Calculated properties

Within rev-vdW-DF2, the band of the torsion of OH bonded to Si (one mode per cell) at the reacting site before the step O-Hf(OMe)3* + H2S → O-Hf(OMe)2(SH)* + MeOH (earlier: Hf(OMe)4 monomer binds at O-H and loses OMe as MeOH) on α-cristobalite SiO2(101) surface with 4.9 single silanol groups per nm² (1.6 nm² per periodic cell) (remark: such values missed their lab check in r2SCAN+rVV10) is found to have a harmonic frequency ω of 761 cm⁻¹.